DFT results

Formula, Space group, Case, Functional, Remark, Result
lithium zinc indium antimonide (Li₂Zn₂InSb), #160, -, LDA, -, density of states within about 0.2 eV of the Fermi level 0.281 states/eV per atom
AgAsO₂, #99, -, PBE+D3(BJ), doubtful, density of states within about 0.2 eV of the Fermi level 0.107 states/eV per atom
zirconium niobium germanide (ZrNbGe₄), #22, -, r2SCAN+rVV10, -, density of states within about 0.2 eV of the Fermi level 0.304 states/eV per atom
barium niobium titanium oxide (Ba₂NbTiO₆), #123, -2% equibiaxial strain in (110), LDA, -, "density of states within about 0.2 eV of the Fermi level 0.184 states/eV per atom; energy relative to the unstrained cell 12.85 meV/atom; mean in-plane stress, positive in tension -8.380 GPa"